Q: What does PBEsol give for a neutral Se vacancy (site 1 of 6) in Ge8SSe6Te in P1 (32-atom cell, from the pure elements) (remark: doubtful)?
A: The defect formation energy is 2.08 eV.

Task: estimate the LAK result for neutral interstitial B in AlBN2 in P-4m2 (relative to the pure elements, supercell of 32 atoms) (remark: doubtful: it includes the strain energy of another functional's geometry).
Answer: defect formation energy 7.61 eV

Task: estimate the PBEsol result for a neutral Ge antisite on the Se site in Cu2GeSeTe2 in Cmc2_1 (relative to the pure elements, supercell of 36 atoms) (remark: doubtful: it relaxed to a cell whose proportions differ from the given one's by over 8%).
Answer: defect formation energy 0.64 eV

Task: estimate the HSE06 result for a neutral vacancy on the Pt sublattice in TiPtSi in Pnma (relative to the pure elements, supercell of 24 atoms) (remark: doubtful: it includes the strain energy of another functional's geometry).
Answer: defect formation energy 3.39 eV